Within HSE, a (100) slab of orthorhombic barium silicide in Pnma, no. 62 (terminated by Ba over Si, from the bulk band edges) is found to have an ionization potential (IP) of 3.04 eV.